Sb₂SSeI₂ (Pm, no. 6), two-dimensional structure, 1 layer by PBEsol+D3(BJ) => average electron effective mass 0.32 m₀
ScYGe₂ (Pmc2₁, no. 26) by r2SCAN+D3(BJ)-ATM => density of states within about 0.2 eV of the Fermi energy 0.432 states/eV per atom
Mo2P3 (P-6m2), Te substituting for P (6-fold site), 1 in 21 by MACE-MPA-0 (machine-learned potential) => substitutional energy 2.53 eV
ilmenite-type ZnGeO3 (R-3), (10-11) surface, 16.5 Å film by PBEsol => E_surf 1.44 J/m²
Sn₂TaTi₃ (P-3m1, no. 164) by SevenNet-l3i5 (machine-learned potential) => enthalpy of formation -0.28 eV per atom
NiAgCu2 (R-3m), (11-20) surface, 6.6 Å film by r2SCAN => density of states within about 0.2 eV of the Fermi energy 0.576 states/eV per atom
ZnPdIr₂Sc₄ (R-3m, no. 166), neutral Zn vacancy (V_Zn), 32-atom cell by HSE03 => density of states within about 0.4 eV of the Fermi energy 0.445 states/eV per atom
Pd₂RuSc₃ (P4/mmm, no. 123) by PBEsol => incompressibility 134 GPa
(001) AgTbTe₂ surface (P-42₁m, no. 113), 9.4 Å film by HSE06 (remark: not the ground state; doubtful) => computed band gap 2.21 eV
WTi (Pmmn, no. 59) by r2SCAN => density of states within about 0.4 eV of the Fermi energy 1.122 states/eV per atom
Pt₁₀Mn₂AsP (I4/mmm, no. 139) by PBEsol => enthalpy of formation -0.34 eV per atom
(100) Zn₃Ca₂ surface (Immm, no. 71), 8.8 Å film by HSE06 => work function φ 3.08 eV